Calculated properties

amorphous In-Ga-Zn oxide (In:Ga:Zn = 5:1:3), In atom (bonded to 5 O; to 6 O without the defect; 2.34 Å from the defect) at an O vacancy (charge 0; the missing O was bonded to 2 In and 2 Zn; nearest metals Zn at 1.6 Å, Zn at 1.7 Å, In at 2.0 Å, In at 2.3 Å and Ga at 3.3 Å)
functional: r2SCAN
remark: such values missed their lab check, which had only other elements; a learned potential made the glass; the structure isn't a minimum in HSE06
quadrupole coupling C_Q of ¹¹⁵In: -160 MHz
field-gradient asymmetry η: 0.60